crystal  space group  case  method  remark  result
ordered YSc2.5In0.5N4  R3m  C dopant on a N site (site 3 of 8), 1 in 24  r2SCAN  -  total magnetic moment per cell 1 μ_B
Sr2PdAuZn2  Pmc21  -  r2SCAN  -  average distance from Au to its 4 nearest neighbors 2.772 Å
ordered Cd0.75Mg0.25S0.75Se0.25  Pmm2  -  PBEsol  -  calculated energy gap 1.19 eV
SnPd14Ti  P4/mmm  neutral Pd vacancy (site 4 of 5), 32-atom cell  HSE06  -  electronic density of states near the Fermi level (within about 0.4 eV) 0.584 states/eV per atom
HgCu2GeS3Te  Cm  P dopant on a Te site, 1 in 4  HSE06  -  calculated maximum bandgap in the neighbourhood of the Fermi energy 0.865 eV
ordered Zn0.5Cd0.5S  Pm  -  PBEsol  -  harmonic mean of the directional hole effective masses 0.361 m₀; energy of mixing ΔE_mix (reference states: CdS and ZnS, both in space group R3m) 12.32 meV atom⁻¹
MoCa2N3  P-1  S dopant on a N site (site 2 of 3), 1 in 18  PBEsol  -  ΔE_sub 0.48 eV
Fe4ScLuC4  F222  -  PBEsol+DMFT  -  largest long-lived d-shell local moment in the paramagnetic state 0.167 μ_B; largest unscreened (instantaneous) d-shell local moment 1.693 μ_B; quasiparticle mass renormalization 1.207
Pt3Pd2Cu  P-3m1  -  LDA  doubtful: it includes the strain energy of another functional's geometry  formation energy -0.05 eV/atom
Ca4PAsBr2  P2/m  I dopant on a Br site (site 2 of 2), 1 in 8  r2SCAN  -  unit cell dimension a 7.422 Å; cell length b 4.283 Å; lattice parameter c 7.516 Å; mean dopant–neighbour distance over the 6 closest atoms 3.275 Å; lattice volume change on a per-atom basis 1.364 %
Cu9AuPt2  P4/mmm  neutral Cu-on-Au antisite, 48-atom cell  PBEsol  -  electronic density of states near the Fermi level (within about 0.4 eV) 0.349 states/eV per atom
SiBiTe3  -  Ge substituting for Bi in a sheet, 1 in 6  PBEsol  doubtful  total magnetic moment per cell 0.499 μ_B; largest single-site spin moment (m_max) 0.062 μ_B
Ti2PtNiCu2Al2  P-4m2  -  r2SCAN  -  electronic density of states near the Fermi level (within about 0.4 eV) 0.448 states/eV per atom
Ta2O5  Cmmm  Rh dopant on a Ta site, 1 in 12  optB88-vdW  doubtful: it includes the strain energy of another functional's geometry  ΔE_sub 9.28 eV
ordered Cs0.5Rb0.25K0.25CdP  C2/m  -  rSCAN  doubtful: it includes the strain energy of another functional's geometry  energy of mixing ΔE_mix (reference states: CsKCd2P2 and CsRbCd2P2, both in space group P-3m1) 1.956 meV atom⁻¹
Zn3S2Te  R3m  Mg substituting for Zn (next to 3 S and 1 Te), 1 in 12  PBEsol+D3(BJ)  -  ΔE_sub -1.50 eV
Pd3Au  I4/mmm  (100) surface, 9.8 Å film  r2SCAN+SOC  -  electronic density of states near the Fermi level (within about 0.2 eV) 1.464 states/eV per atom
SnZn2Sb2  I4cm  (100) surface, 16.6 Å film  HSE06  -  calculated energy gap 0.00 eV
ordered Hf0.5Ti0.5Se1.5Te0.5  P21/m  Nb dopant on a Ti site, 1 in 4  r2SCAN+D3(BJ)  -  ΔE_sub 1.21 eV
Ru3Sc3BP2  P-62m  -  PBEsol  -  lowest zone-center optical phonon frequency (negative if imaginary) 167.1 cm-1
Pt3Cr5  Cmmm  Al dopant on a Pt site (next to 8 Cr and 4 Pt), 1 in 12  r2SCAN  doubtful: it includes the strain energy of another functional's geometry  ΔE_sub 7.13 eV
Ni4SrO8  R-3m  Re dopant on a Ni site (site 1 of 2), 1 in 8  r2SCAN  -  electronic density of states near the Fermi level (within about 0.4 eV) 0.308 states/eV per atom; spin polarization near the Fermi level 47.67 %; total magnetic moment per cell 6.953 μ_B; largest single-site spin moment (m_max) 1.585 μ_B
Ni2Pt7  P-31m  -  EAM (force field)  -  volume per atom 14.0 Å³ per atom
AlFeCo2  Fm-3m  -  PBEsol+DMFT  -  largest long-lived d-shell local moment in the paramagnetic state 2.546 μ_B; largest unscreened (instantaneous) d-shell local moment 2.763 μ_B
NbTiO4  I41md  (110) face, 4.7 Å film  HSE06  doubtful: it includes the strain energy of another functional's geometry  specific surface energy 0.89 J m⁻²
Ga5InSr3Ba2  P-6m2  La dopant on a Sr site (14-fold site), 1 in 12  r2SCAN  -  electronic density of states near the Fermi level (within about 0.4 eV) 0.544 states/eV per atom
Sc4SbS4  C2/m  -  PBEsol  -  volume per atom 20.9 Å³ per atom
Pt4Se3SO16  Imm2  -  r2SCAN+D3(BJ)  -  conduction-band effective mass 0.54 m₀
Bi2O2S  Pnnm  -  r2SCAN+rVV10  -  volume per atom 17.6 Å³ per atom
Al3Ti8  C2/m  -  HSE06  -  electronic density of states near the Fermi level (within about 0.4 eV) 0.653 states/eV per atom
In5CaO8  F-43m  neutral O vacancy (next to 1 Ca and 3 In), 56-atom cell, from the pure elements  HSE06  doubtful: it includes the strain energy of another functional's geometry  defect formation energy 4.49 eV
Ni3PtGeSi3  R3  neutral Si vacancy, 32-atom cell, from the pure elements  MACE-MPA-0 (machine-learned potential)  -  defect formation energy -0.18 eV